1. wurtzite AlN (space group P63mc), Hf on Al's site next to Si on Al's site, charge -1, spin 1/2, about Cs symmetry, nucleus: Al with 4 N at 1.88 to 1.90 Å, 5.29 Å from the atom with the most spin, mean of 2 alike: HSE06 hybrid DFT (remark: the isotropic part lacks core polarization) isotropic ²⁷Al hyperfine coupling a 11.7 MHz, axial ²⁷Al hyperfine coupling b (A∥ = a + 2b) 0.71 MHz
2. alpha-Al2O3, point defect Re_Al, charge +1, spin 3/2, about C3 symmetry, nucleus: Al with 6 O at 1.85 to 1.97 Å, 3.3 Å from the atom with the most spin, mean of 3 alike: DD-PBE0 on HSE06 geometries (remark: the isotropic part lacks core polarization) isotropic ²⁷Al hyperfine coupling a 5.23 MHz, axial ²⁷Al hyperfine coupling b (A∥ = a + 2b) 0.77 MHz